Computed values

Crystal, Case, Functional, Ionization potential (IP) [eV]
HfZrSe4, sheet, GGA-PBE, 5.59